First-principles data

At the DFT-LDA level, polar orthorhombic (Pca21) HfO2 with Al on 3.12% of the cation sites and P on 3.12% of the cation sites (stress-free, one quasi-random Hf30AlPO64 cell, uniform polarization reversal with the polar and spacer layers swapping roles) (remark: not checked against measurements; a more distorted form of the stress-free polar phase is lower) shows a ΔE(reversed − initial), same dopant site occupancy of -12.1 meV per formula unit and a spontaneous polarization Ps (half the switched charge along c) of 48.4 μC/cm². At the r2SCAN+rVV10 level, polar orthorhombic (Pca21) ZrO2 with Sc on 12.5% of the cation sites and compensating vacancies on 3.12% of the O sites ((001) film at +2% biaxial strain, one quasi-random Zr28Sc4O62 cell, uniform polarization reversal through the tetragonal structure) (remark: not checked against measurements; the polar phase is strongly distorted; the tetragonal structure is distorted) shows a ΔE(reversed − initial), same dopant site occupancy of 4.1 meV per formula unit and a spontaneous polarization Ps (half the switched charge along c) of 34.9 μC/cm². According to DFT-LDA, polar orthorhombic (Pca21) Hf0.5Zr0.5O2 with La on 6.25% of the cation sites and H on 3.12% of the anion sites (stress-free, one quasi-random Hf15Zr15La2O62H2 cell, uniform polarization reversal with the polar and spacer layers swapping roles) (remark: not checked against measurements) has a ΔE(reversed − initial), same dopant site occupancy of 35.2 meV per formula unit and a spontaneous polarization Ps (half the switched charge along c) of 52.8 μC/cm². At the GGA-PBEsol level, the polar Pca2₁ phase of HfO2 with 6.25 cat.% Mg and compensating vacancies on 3.12% of O sites ((111)-oriented film at +2% epitaxial strain, biaxial, one Hf30Mg2O62 special quasirandom structure, uniform switching in which polar layers become spacers and vice versa) (remark: not checked against measurements) shows a ΔE(reversed − initial), same dopant site occupancy of 26.7 meV per formula unit and a spontaneous polarization Ps (half the switched charge along c) of 42.4 μC/cm². According to DFT-LDA, polar orthorhombic (Pca21) HfO2 with Si on 3.12% of the cation sites and Ce on 3.12% of the cation sites (stress-free, one quasi-random Hf30SiCeO64 cell, uniform polarization reversal with the polar and spacer layers swapping roles) (remark: not checked against measurements) has a ΔE(reversed − initial), same dopant site occupancy of 2.4 meV per formula unit and a spontaneous polarization Ps (half the switched charge along c) of 51.2 μC/cm². According to DFT-LDA, Mg,W-codoped polar orthorhombic ZrO2 (Pca2₁) with 6.25% Mg and 6.25% W on the cation sites (mechanically free, single SQS configuration Zr28Mg2W2O64, uniform polarization flip, spacer layers turn polar and polar layers turn into spacers) (remark: not checked against measurements) has a ΔE(reversed − initial), same dopant site occupancy of 4.5 meV per formula unit and a spontaneous polarization Ps (half the switched charge along c) of 55.9 μC/cm². At the r2SCAN+rVV10 level, the polar Pca2₁ phase of HfO2 with 6.25 cat.% Er and compensating vacancies on 1.56% of O sites ((111)-oriented film at +2% epitaxial strain, biaxial, one Hf30Er2O63 special quasirandom structure, uniform switching in which polar layers become spacers and vice versa) (remark: not checked against measurements) shows a ΔE(reversed − initial), same dopant site occupancy of 8.9 meV per formula unit, a spontaneous polarization Ps (half the switched charge along c) of 43.1 μC/cm² and an out-of-plane component of the spontaneous polarization (Ps) of 24.5 μC/cm². According to r2SCAN meta-GGA, the polar Pca2₁ phase of Hf0.5Zr0.5O2 with 3.12 cat.% Zn and compensating vacancies on 1.56% of O sites ((001) thin film, in-plane biaxial strain +2%, one Zr16Hf15ZnO63 quasirandom supercell, homogeneous ferroelectric switching with the path passing through the tetragonal polymorph) (remark: not checked against measurements; the tetragonal structure is no minimum here, so the path may pass by others) has a ΔE(reversed − initial), same dopant site occupancy of 9.4 meV per formula unit and a spontaneous polarization Ps (half the switched charge along c) of 39.4 μC/cm². At the DFT-LDA level, o-Hf0.5Zr0.5O2 (Pca2_1) anion-doped with Se on 1.56% of the anion sublattice (mechanically free, single SQS configuration Hf16Zr16O63Se, uniform polarization flip, spacer layers turn polar and polar layers turn into spacers) (remark: not checked against measurements) shows a ΔE(reversed − initial), same dopant site occupancy of 29.7 meV per formula unit and a spontaneous polarization Ps (half the switched charge along c) of 53.4 μC/cm². At the DFT-LDA level, polar orthorhombic (Pca21) HfO2 with N on 3.12% of the anion sites and F on 3.12% of the anion sites (stress-free, Hf32O60N2F2 cell, uniform polarization reversal with the polar and spacer layers swapping roles) (remark: not checked against measurements) shows a ΔE(reversed − initial), same dopant site occupancy of 54.5 meV per formula unit and a spontaneous polarization Ps (half the switched charge along c) of 53.4 μC/cm². At the GGA-PBEsol level, polar orthorhombic (Pca21) Hf0.5Zr0.5O2 with Sr on 6.25% of the cation sites and Ta on 12.5% of the cation sites (stress-free, one quasi-random Hf13Zr13Ta4Sr2O64 cell, uniform polarization reversal with the polar and spacer layers swapping roles) (remark: not checked against measurements) shows a ΔE(reversed − initial), same dopant site occupancy of 4.6 meV per formula unit and a spontaneous polarization Ps (half the switched charge along c) of 50.8 μC/cm². According to GGA-PBEsol, the polar Pca2₁ phase of HfO2 with 6.25 cat.% In and compensating vacancies on 1.56% of O sites ((111)-oriented film at +2% epitaxial strain, biaxial, one Hf30In2O63 special quasirandom structure, uniform switching in which polar layers become spacers and vice versa) (remark: not checked against measurements) has a ΔE(reversed − initial), same dopant site occupancy of 4.0 meV per formula unit and a spontaneous polarization Ps (half the switched charge along c) of 45.6 μC/cm².